According to ωB97M-V//ωB97X-D3(BJ), gaseous Ga(dmae) (name: (2-dimethylaminoethoxo)gallium) has a Ga 4s character of the orbital vacated on vertical ionization of 41 %, a Ga 4p character of the orbital vacated on vertical ionization of 18 %, an O 2p character of the orbital vacated on vertical ionization of 16 %, a N 2p character of the orbital vacated on vertical ionization of 11 %, a C 2p character of the orbital vacated on vertical ionization of 5 % and a root-mean-square (RMS) radius of the orbital from which the electron is removed in vertical ionization of 2.0 Å.
According to ωB97M-V//ωB97X-D3(BJ), gaseous GaMe(OSiH3) (name: methyl(siloxo)gallium) has a Ga 4s character of the orbital vacated on vertical ionization of 31 %, a Ga 4p character of the orbital vacated on vertical ionization of 27 %, a C 2p character of the orbital vacated on vertical ionization of 18 %, an O 2p character of the orbital vacated on vertical ionization of 10 %, a contribution from outside the free atoms' occupied shells to the orbital emptied by vertical ionisation of 7 % and a root-mean-square (RMS) radius of the orbital from which the electron is removed in vertical ionization of 1.8 Å.
At the ωB97M-V//ωB97X-D3(BJ) level, gaseous Ga(NMe2)2 (name: bis(dimethylamido)gallium) shows a Ga 4s character of the orbital vacated on vertical ionization of 36 %, a Ga 4p character of the orbital vacated on vertical ionization of 30 %, a N 2p character of the orbital vacated on vertical ionization of 18 %, a C 2p character of the orbital vacated on vertical ionization of 4 %, a contribution from outside the free atoms' occupied shells to the orbital emptied by vertical ionisation of 5 % and a root-mean-square (RMS) radius of the orbital from which the electron is removed in vertical ionization of 1.8 Å.
At the ωB97M-V//ωB97X-D3(BJ) level, gaseous GaCl(NEtMe) (name: chloro(ethylmethylamido)gallium) shows a Ga 4s character of the orbital vacated on vertical ionization of 36 %, a Ga 4p character of the orbital vacated on vertical ionization of 25 %, a Cl 3p character of the orbital vacated on vertical ionization of 16 %, a N 2p character of the orbital vacated on vertical ionization of 9 %, a contribution from outside the free atoms' occupied shells to the orbital emptied by vertical ionisation of 7 % and a root-mean-square (RMS) radius of the orbital from which the electron is removed in vertical ionization of 1.9 Å.
According to ωB97M-V//ωB97X-D3(BJ), gaseous GaMe(OtBu) (name: (tert-butoxo)(methyl)gallium) has a Ga 4s character of the orbital vacated on vertical ionization of 30 %, a Ga 4p character of the orbital vacated on vertical ionization of 27 %, a C 2p character of the orbital vacated on vertical ionization of 18 %, an O 2p character of the orbital vacated on vertical ionization of 12 %, a contribution from outside the free atoms' occupied shells to the orbital emptied by vertical ionisation of 7 % and a root-mean-square (RMS) radius of the orbital from which the electron is removed in vertical ionization of 1.9 Å.